Within RPBE//r2SCAN+rVV10, the reaction RuCpEt(CO)2 → C9H9O2Ru* + H* (by C-H scission; RuCpEt(CO)2 = dicarbonyl(cyclopentadienyl)(ethyl)ruthenium) on clean ruthenium (0001) surface (1.01 nm² cell) (remark: not checked against measurements) is found to have a reaction energy (from the separated reactants to the adsorbed products) of -0.40 eV.
The reaction O-Hf(NEt2)3* → O-Hf(NEt2)(NEtCHMe)* + HNEt2 (hydrogen transfer between ligands; following O-H* + Hf(NEt2)4 → O-Hf(NEt2)3* + HNEt2; the grafted Hf is bonded to one O and one OH of the surface) on α-cristobalite SiO2(101) terminated by 4.9 non-geminal single silanol groups per nm² (1.63 nm² cell) was studied in ωB97M-V//r2SCAN+rVV10 (remark: not checked against measurements), where its reaction energy (to the separated products, at the best site found) equals 2.47 eV.
Within r2SCAN+rVV10, the etch step F2(g) → F (on a further Si and a further Si) + F (on the site's own Si), with the surface's Si-Si parted (the first reaction of F2 near the Si-Ge dimer bond of (*Ge)2(*GeH)SiH; Ge in place of three of the site's Si neighbours) on dimer-reconstructed Si(100)-(2×1) surface with each dimer atom capped by one H (1.18 nm² cell) (remark: not checked against measurements) is found to have a reaction energy (from the separated reactants to the product) of -6.14 eV.
Within rev-vdW-DF2, the loss of one H atom from adsorbed BH2 to the Mo(111) surface, leaving BH* and H* (remark: not checked against measurements) is found to have a reaction energy (each species adsorbed separately) of 0.14 eV.
Within optB88-vdW//rev-vdW-DF2, the surface step MoI4* + Si* ⟶ MoI3* + SiI* on tetragonal MoSi2(112) terminated by Si (remark: this method puts whole depositions too far uphill; the surface itself rearranges) is found to have a reaction energy (each species adsorbed separately) of -1.22 eV.
cyclo[CCH(O)CH2CH2CCHCH2CH2]* + O* → cyclo[CCH(O)CH2CH2CCHCH2CH]* + OH* on Ir(111) was studied in optB88-vdW//rev-vdW-DF2 (remark: not checked against measurements), where its reaction energy (each species adsorbed separately) equals -0.33 eV.